Task: estimate the HSE06+D3(BJ) result for Hf2Sn3S10 [P-3m1, no. 164].
Answer: lowest optical phonon at the zone centre (negative if imaginary) 16.66 cm⁻¹

Task: estimate the r²SCAN+D3(BJ) result for caesium nitrite [Imm2, no. 44].
Answer: lowest optical phonon at the zone centre (negative if imaginary) -72.17 cm⁻¹, mean electronic relative permittivity 2.086 and long-wavelength refractive index (mean over directions) 1.444

Task: estimate the DFT-r2SCAN result for Sc3YO6 [P3m1, no. 156].
Answer: lowest optical phonon at the zone centre (negative if imaginary) 95.54 cm⁻¹

Q: What does DFT-PBEsol give for MnPt2Ga [P4/mmm, no. 123] (remark: not the ground state)?
A: The lowest optical phonon at the zone centre (negative if imaginary) is 71.51 cm⁻¹.

Q: What does DFT-r2SCAN give for La2Br4ICl [Amm2] (at 1 GPa)?
A: The lowest optical phonon at the zone centre (negative if imaginary) is 52.85 cm⁻¹, the mean electronic relative permittivity is 4.256 and the long-wavelength refractive index (mean over directions) is 2.063.

Q: What does DFT-PBEsol give for cobalt monosilicide [Immm, no. 71] (on the lattice of RuSi) (remark: doubtful: differences from other cells or methods may come from unequal k-meshes, smearings or other settings)?
A: The lowest optical phonon at the zone centre (negative if imaginary) is 162.9 cm⁻¹.

Task: estimate the DFT-HSE06 result for Ag2CdSiSe4 [I-42m, no. 121] (+1% uniaxial strain along [001], other dimensions held).
Answer: lowest optical phonon at the zone centre (negative if imaginary) 35.02 cm⁻¹

Q: What does DFT-PBEsol give for CaAu2Se2 [P-3m1, no. 164]?
A: The lowest optical phonon at the zone centre (negative if imaginary) is -53.04 cm⁻¹.

Q: What does PET-OMAD-S (machine-learned potential) give for RuSn2 [I4/mcm, no. 140]?
A: The lowest optical phonon at the zone centre (negative if imaginary) is 79.24 cm⁻¹.

Task: estimate the DFT-HSE06 result for K5AuO2Se [P4/mmm, no. 123] (on the lattice of K5AuO2Te).
Answer: lowest optical phonon at the zone centre (negative if imaginary) 52.62 cm⁻¹

Q: What does PET-OMat-S (machine-learned potential) give for MgNi2Si2 [I4/mmm, no. 139]?
A: The lowest optical phonon at the zone centre (negative if imaginary) is 135.8 cm⁻¹.

Q: What does SevenNet-0 (machine-learned potential) give for NaGaSSe [I212121, no. 24]?
A: The lowest optical phonon at the zone centre (negative if imaginary) is 54.07 cm⁻¹.

Q: What does DFT-PBEsol give for ordered Mg0.2Cd0.4Zn0.4O [R3m, no. 160] (-1% biaxial strain in the (10-10) plane)?
A: The lowest optical phonon at the zone centre (negative if imaginary) is 29.75 cm⁻¹.

Q: What does DFT-HSE06 give for Li2TlPO4 [I-42m] (-1% uniaxial strain along [100])?
A: The lowest optical phonon at the zone centre (negative if imaginary) is 27.60 cm⁻¹.

Task: estimate the rVV10 result for ScGeSe3 [Cmc21, no. 36].
Answer: lowest optical phonon at the zone centre (negative if imaginary) 28.96 cm⁻¹

Task: estimate the DFT-PBEsol result for Y2PtCu [Amm2, no. 38].
Answer: lowest optical phonon at the zone centre (negative if imaginary) 99.89 cm⁻¹, electron-phonon coupling constant λ 0.266 and electrons' mean free path at 300 K 8.312 nm

Task: estimate the DFT-r2SCAN result for tetragonal cuprous mercuric iodide.
Answer: lowest optical phonon at the zone centre (negative if imaginary) 36.75 cm⁻¹

Task: estimate the DFT-HSE06 result for CoPt [Pmma, no. 51] (remark: doubtful: the run may have ended in a false, metastable or unconverged electronic or spin state).
Answer: lowest optical phonon at the zone centre (negative if imaginary) -213.8 cm⁻¹

Q: What does DFT-r2SCAN give for Li2CdSiSe4 [I-4, no. 82] (-2.4% uniaxial strain along [100])?
A: The lowest optical phonon at the zone centre (negative if imaginary) is 58.38 cm⁻¹.

Q: What does DFT-HSE06 give for ordered Cs0.25K0.75Cl [Cmmm, no. 65] (+1.5% biaxial strain in the (010) plane)?
A: The lowest optical phonon at the zone centre (negative if imaginary) is 46.68 cm⁻¹.

Q: What does MACE-MPA-0 (machine-learned potential) give for In2AlPSb2 [I-4m2]?
A: The lowest optical phonon at the zone centre (negative if imaginary) is 56.69 cm⁻¹.

Task: estimate the DFT (LDA) result for ScInS3 [P21/m, no. 11] (+1.5% uniaxial strain along [010]).
Answer: lowest optical phonon at the zone centre (negative if imaginary) 37.13 cm⁻¹

Task: estimate the PET-OMAD-S (machine-learned potential) result for AgCuZnSiSe4 [I-4, no. 82].
Answer: lowest optical phonon at the zone centre (negative if imaginary) 48.97 cm⁻¹

Task: estimate the DFT-r2SCAN result for BeZnGe2As4 [I-4, no. 82] (-0.5% uniaxial strain along [110]).
Answer: lowest optical phonon at the zone centre (negative if imaginary) 90.36 cm⁻¹